Calculated properties

| compound | case | theory | remark | core-level C 1s binding-energy shift (relative to C bonded to 3 H and C in gaseous ZnEt2) [eV] |
|---|---|---|---|---|
| (101) face of alpha-cristobalite SiO₂ carrying 4.9 hydroxyls per square nanometre as single silanols | C atom (in C2H7HfO3Zn; bonded to 3 H and C) of the adsorbed product of the step Hf-O-H* + ZnEt2 → Hf-O-ZnEt* + C2H6 (earlier: HfCl4 binds at O-H and loses Cl as HCl, then H2O replaces the grafted group's Cl with OH, releasing HCl (three times)), coverage = 0.61/nm2 | HSE06 ΔSCF on r²SCAN+rVV10 geometries | not checked against measurements; the product may have lower forms | -0.30 |